First-principles data

PET-OMAD-S (machine-learned potential) predicts that rhombohedral In2AlGaS6 (space group R3) has a polycrystalline transverse sound velocity of 2.662 km/s and a θD from the mean sound velocity of 329.5 K.